Calculated properties

- InRhTi4 in P4/mmm, tetragonal: PBEsol lowest q = 0 optical phonon frequency ν_opt (minus sign if imaginary) 98.44 1/cm
- LaTi2PdIr in I4mm: r2SCAN lowest q = 0 optical phonon frequency ν_opt (minus sign if imaginary) 93.96 1/cm
- nickel disilicide in Fm-3m, cubic, (110)-plane biaxial strain: -2.25%, cell clamped out of plane: PBEsol lowest q = 0 optical phonon frequency ν_opt (minus sign if imaginary) 329.0 1/cm, total EPC strength λ 0.277, electronic mean free path ℓ at 300 K 13.77 nm
- AgTi2 in I4/mmm, tetragonal, uniaxially strained by +2% along [100]: GAM lowest q = 0 optical phonon frequency ν_opt (minus sign if imaginary) 137.1 1/cm
- CdLu2SiO6 in R-3: PBEsol lowest q = 0 optical phonon frequency ν_opt (minus sign if imaginary) 103.0 1/cm, mean electronic dielectric constant ε_∞ 4.406, long-wavelength refractive index n_∞ averaged over polarisation directions 2.099, n_e − n_o -0.110
- CuIrPt2 in Pmmm, orthorhombic: vdW-DF-cx lowest q = 0 optical phonon frequency ν_opt (minus sign if imaginary) 85.60 1/cm
- ordered MgSe0.5Te0.5 in P4/mmm, tetragonal: N12 lowest q = 0 optical phonon frequency ν_opt (minus sign if imaginary) 40.81 1/cm
- NiSiY2 in Amm2, orthorhombic: HSE06 lowest q = 0 optical phonon frequency ν_opt (minus sign if imaginary) 118.8 1/cm
- Hf2Pd3Ag in P4mm, -0.5% uniaxial strain along [001]: PBEsol lowest q = 0 optical phonon frequency ν_opt (minus sign if imaginary) 79.24 1/cm
- FGaS in R3m, rhombohedral, at 6 gigapascals: r2SCAN+D3(BJ) lowest q = 0 optical phonon frequency ν_opt (minus sign if imaginary) 121.7 1/cm
- cubic copper(I) nitride, biaxially strained by +1.6% in the (110) plane: MACE-MPA-0 (machine-learned potential) lowest q = 0 optical phonon frequency ν_opt (minus sign if imaginary) 84.69 1/cm
- Fe4MgZr in F-43m, cubic: EAM (force field) lowest q = 0 optical phonon frequency ν_opt (minus sign if imaginary) 160.1 1/cm
- Bi2Se5Sn in P1, triclinic: rVV10 lowest q = 0 optical phonon frequency ν_opt (minus sign if imaginary) 31.14 1/cm
- AgC2K in P4/mmm, tetragonal: HSE06 lowest q = 0 optical phonon frequency ν_opt (minus sign if imaginary) 66.72 1/cm
- I2OSr2 in Ibam, orthorhombic, biaxially strained by -1% in the (100) plane: PBEsol lowest q = 0 optical phonon frequency ν_opt (minus sign if imaginary) 46.37 1/cm, mean electronic dielectric constant ε_∞ 4.116, long-wavelength refractive index n_∞ averaged over polarisation directions 2.029
- Au2Sc3Zn in P4/mmm, tetragonal: r2SCAN lowest q = 0 optical phonon frequency ν_opt (minus sign if imaginary) 53.30 1/cm
- CoGeMn2 in F-43m, cubic, uniaxially strained by -0.75% along [001]: CHGNet 0.3.0 (machine-learned potential) lowest q = 0 optical phonon frequency ν_opt (minus sign if imaginary) -44.49 1/cm
- NaO2Tb in I41/amd, tetragonal, biaxially strained by -1% in the (001) plane: PBEsol lowest q = 0 optical phonon frequency ν_opt (minus sign if imaginary) 68.51 1/cm
- Mo3S5Se in R3, rhombohedral, lattice parameters set to Zr3S5Se values: r2SCAN+rVV10 lowest q = 0 optical phonon frequency ν_opt (minus sign if imaginary) -29.31 1/cm
- AlHSnSr in P3m1, trigonal: PET-OMat-S+D3(BJ) (machine-learned potential) lowest q = 0 optical phonon frequency ν_opt (minus sign if imaginary) 115.0 1/cm
- GeSiO4 in Cmmm, +2% biaxial strain in the (001) plane: r2SCAN lowest q = 0 optical phonon frequency ν_opt (minus sign if imaginary) 202.6 1/cm, κ_l,avg (300 K) 39.80 W/(m K), mean κ_lat of the monoisotopic crystal at T = 300 K 41.24 W/(m K)
- Pb3S2Se2Zn in R3m, rhombohedral, lattice parameters set to Pb3CdS2Se2 values: LDA lowest q = 0 optical phonon frequency ν_opt (minus sign if imaginary) -47.63 1/cm
- Cu2PS4 in I-42m, tetragonal, biaxially strained by +2.4% in the (001) plane: r2SCAN lowest q = 0 optical phonon frequency ν_opt (minus sign if imaginary) 85.22 1/cm
- CsHgNaSe2 in I-4m2, tetragonal: r2SCAN lowest q = 0 optical phonon frequency ν_opt (minus sign if imaginary) 42.20 1/cm